DFT results

1. silicon monovacancy near the interface of SiO₂ with the (111) face of silicon, 4.7 Å past interface 2 into silicon, position bonded to 4 Si, electron chemical potential at the Si VBM, atomic chemical potential from Si: HISS (remark: one site in one model; not checked against measurements) E_f (q = +1) 3.92 eV, E_f (q = 0) 4.10 eV, E_f (q = -1) 5.13 eV, E_f (q = -2) 6.81 eV
2. Ir(100) surface with adsorbed Ir(cyclo[CCHCHCHCH])(CO)₂: rev-vdW-DF2 (remark: this method missed its lab check; an adsorbate's ring lies on the surface, and has nearly left its metal) formation energy taking Ir(s), CH₄(g), H₂O(g) and H₂(g) as the reference states 5.69 eV
3. CH₂C(C)CC* on Al/Ru-terminated RuAl(110): optB88-vdW//rev-vdW-DF2 (remark: the same calculation in rev-vdW-DF2 missed its lab check) formation energy referenced to gas-phase CH₄ and H₂ 6.41 eV
4. CH₂CH₂OH adsorbate on Ru(0001) predosed with 1.3 cod per square nanometre, 1.59 nm² cell, cod: 1,5-cyclooctadiene: rev-vdW-DF2 (remark: this method missed its lab check on clean surfaces) formation energy taking CH₄(g), H₂O(g) and H₂(g) as reference states 1.43 eV
5. V_Ga near the interface of Al₂O₃ with the As-terminated (001) face of In₀.₅Ga₀.₅As, 8.4 Å into the In0.5Ga0.5As from interface 2, the lower As-terminated (001) face of In0.5Ga0.5As against Al2O3, at a site bonded to 4 As, Fermi level at the VBM of In0.5Ga0.5As, against α-Ga: r2SCAN (remark: one site in one model; the defect moves or rebonds away from this site; not converged with the cell's size; not checked against measurements) E_f (q = +1) 2.67 eV
6. SiHCl₂ adsorbed on Br-precovered (7.4 nm⁻²) Si-terminated Mo₃Si(110), cell cross-section 1.35 nm^2: r2SCAN+rVV10//rev-vdW-DF2 (remark: the same calculation in rev-vdW-DF2 missed its lab check on clean surfaces; an adsorbed state may be short-lived) formation energy taking HCl(g), SiH₄(g) and H₂(g) as reference states -0.86 eV, adsorption energy penalty vs. the clean surface (positive = weaker binding) 2.04 eV